Simulation summary

hcp Ru asymmetric 22° GB (10 9̄ 1̄ 7)/(5 1̄1 6 7) with interstitial C, site ranked 1 of 101 from the most stable by a learned potential, 0.84 solute atoms per nm² / r²SCAN + Landauer transport (remark: this method missed its lab check on pure metals' clean boundaries; the solute changed the boundary's structure; may depend on the cell's size; may not be converged) / increase in resistance-area product over the clean boundary: -0.024 fΩ m² / RA: 0.638 fΩ m² / mean electron reflectance with the (10 9̄ 1̄ 7) grain as the incident side: 49.8 % / mean electron reflectance with the (5 1̄1 6 7) grain as the incident side: 50.9 % / Landauer conductance per unit area: 0.7892 ×10¹⁵ S/m²
C at the 52.2° Σ75 (3 4̄ 0)/(2 1̄1 10) asymmetric GB in bcc Mo, lowest arrangement found, 1.34 solute atoms per nm² / LAK + Landauer transport (remark: the same calculation in r2SCAN missed its lab check on pure metals' clean boundaries) / increase in resistance-area product over the clean boundary: 0.047 fΩ m² / RA: 1.05 fΩ m² / mean electron reflectance with the (3 4̄ 0) grain as the incident side: 54.7 % / mean electron reflectance with the (2 1̄1 10) grain as the incident side: 53.9 % / Landauer conductance per unit area: 0.5193 ×10¹⁵ S/m²
Al at the Σ5 (310)[001] symmetric tilt grain boundary in fcc Cu, substituting for Cu, 2.47 solute atoms per nm² / PBEsol + Landauer transport (remark: the same calculation in r2SCAN missed its lab check on pure metals' clean boundaries; the functionals differ widely on the added resistance; may not be converged) / increase in resistance-area product over the clean boundary: -0.005 fΩ m² / RA: 0.146 fΩ m² / R̄: 14.3 % / Landauer conductance per unit area: 0.9829 ×10¹⁵ S/m²